We ran r2SCAN meta-GGA on orthorhombic Mg-Zn-Ga compound Mg2Zn3Ga3 [Pmmm, orthorhombic] and found that its field gradient Vzz (Mg) is 0.02 ×10²¹ V/m². When Sr2PuHfO6 [C2/m] is calculated with HSE06 hybrid DFT, the theoretical band gap is 3.49 eV. When monoclinic Ba-Rh-In compound Ba3Rh2In4 [C2/m, monoclinic] is calculated with r2SCAN meta-GGA, the nearest neighbours (Rh–In) is 2.64 Å, the nearest neighbours (Ba–Rh) is 3.09 Å and the nearest neighbours (Ba–In) is 3.53 Å. We ran r2SCAN+rVV10 on half-Heusler ThRhSb and found that its energy above hull is 0.0 meV/atom, its cohesive energy is 6.15 eV/atom, its density is 10.18 g/cm³ and its formation energy with spin-orbit coupling is -1.160 eV/atom. We ran r2SCAN+rVV10 on orthorhombic Ca6P3F [Cmc21, orthorhombic] and found that its nearest neighbours (Ca–F) is 2.31 Å and its nearest neighbours (Ca–P) is 2.84 Å. We ran r2SCAN+rVV10 on Sn5TeSe5 [C2/m] and found that its shear modulus is 16.2 GPa, its Young's modulus is 42.9 GPa, its Poisson ratio is 0.33, its density is 5.99 g/cm³, its hydrostatic bulk modulus is 40.6 GPa and its universal anisotropy index is 3.5. When orthorhombic magnesium scandium gallium oxide (MgScGaO4) [Imma, orthorhombic] is calculated with r2SCAN meta-GGA, the electron density of states mass is 0.45 m_e, the effective density of conduction states at 300 K is 7.6e+18 per cm³, the distance to the next conduction band is 1.27 eV, the hole mass is 2.0 m_e, the hole density of states mass is 3.4 m_e and the effective density of valence states at 300 K is 1.6e+20 per cm³. We ran r2SCAN meta-GGA on monoclinic Sc4SiTeSe2 [P2/m, monoclinic] and found that its nearest neighbours (Sc–Si) is 2.66 Å, its nearest neighbours (Sc–Se) is 2.69 Å and its nearest neighbours (Sc–Te) is 2.88 Å.